Computed values

Crystal  Case  Method  Remark  Rise of the leaving fragment at t = 12.87 fs [angstrom]  Rise of the leaving fragment at t = 23.47 fs [angstrom]  Rise of the leaving fragment at t = 37.64 fs [angstrom]  Rise of the leaving fragment at t = 53.61 fs [angstrom]  Rise of the leaving fragment at t = 71.78 fs [angstrom]  Rise of the leaving fragment at t = 92.08 fs [angstrom]
reconstructed bare monoclinic HfO2(001) with O then replaced by 2 F at 11.4 per nm²  recoil ejection of HfF from the surface, collective outward surface-normal recoil of 22.13 eV on HfF with its co-shared ligands, 3 Hf-O, 3 Hf-F and 1 F-Hf substrate bonds, Hf 1.41 Å below the highest atom, 1.06 nm² cell, 0 K, one trajectory, ejecta = kicked atoms and ligands that came along, less those that separated  r2SCAN molecular dynamics  may be off, as the trajectory didn't conserve energy well  0.58  1.02  1.54  2.05  2.53  3.00